vdW-DF2 predicts that Fe substituting for Cu in Ag2CuSnSe4 (I-4) (1 in 4) (remark: doubtful: it includes the strain energy of another functional's geometry) has a substitution energy E_sub of -0.40 eV.

r2SCAN+rVV10 gives the Cd_Ag defect in AgMg4Pt2 (R-3m) (1 in 4) a substitution energy E_sub of 0.02 eV.

HSE06 gives Ru substituting for Ge in ZnGeO3 (Pnma) (1 in 8) a substitution energy E_sub of 2.17 eV.

PBEsol predicts that the O_C defect (site 3 of 5) in C5HfMoZr3 (R3m) (1 in 15) has a substitution energy E_sub of -4.41 eV.

rVV10 gives the As_S defect (site 1 of 5) in ordered Pb2SnS2.5Se0.5 (Pm) (1 in 20) (remark: doubtful) a substitution energy E_sub of 1.64 eV.

r2SCAN predicts that the Na_Mg defect in MgO3V (Cmcm) (1 in 6) has a substitution energy E_sub of 2.17 eV.

r2SCAN predicts that a vanadium-for-Ru substitution in O6RuSr2Ti (Fm-3m) (1 in 4) has a substitution energy E_sub of -4.87 eV.

HSE06 gives Zr substituting for Zn in InGaZnO4 (R3m) (1 in 7) (remark: doubtful: it includes the strain energy of another functional's geometry) a substitution energy E_sub of -2.06 eV.